Task: estimate the PBEsol result for L10 CuPd (No. 123) (remark: doubtful: the cell and its end members may not have kept one structure).
Answer: ΔE<sub>mix</sub> vs. Fm-3m Pd and Fm-3m Cu -105.6 meV per atom